rev-vdW-DF2//r2SCAN+rVV10 run on α-cristobalite SiO2(101) with 4.9 single silanols per nm², reaction La-O-H* + Hf(NMe2)4 → La-O-Hf(NMe2)3* + HNMe2 (next cycle's ligand exchange; following O-H* + LaCp3 → O-La(C5H5)2* + CpH and then O-La(C5H5)2* + H2O → O-La(C5H5)(OH)* + CpH and then O-La(C5H5)(OH)* + H2O → O-La(OH)2* + CpH; the grafted La is bonded to two O and two OH of the surface), 1.63 nm² cell (remark: not checked against measurements; other bonds change too) finished: E_ads before reaction (negative = bound) = -2.32 eV
rev-vdW-DF2//r2SCAN+rVV10 run on otherwise hydrogen-covered silicon (111) surface, reaction BH3(g) → BH2* + H* (dissociative adsorption) at two neighbouring top atoms (bare Si and bare Si), 1.15 nm² surface cell (remark: not checked against measurements) finished: E_ads before reaction (negative = bound) = -1.45 eV, reaction energy from separated reactants to product = -2.33 eV